{"formula": "interstitial O2 in amorphous In-Ga-O (In:Ga = 1:5)", "xc": "DFT-HSE06", "remark": "a learned potential made the glass; not checked against measurements, and a related check on crystals missed", "standard deviation of the defect transition level between charge states 0 and -2 across sites neighbouring voids [eV]": 0.14, "standard deviation of the defect transition level between charge states 0 and -1 across sites neighbouring voids [eV]": 0.31, "standard deviation of the defect transition level between charge states -1 and -2 across sites neighbouring voids [eV]": 0.12}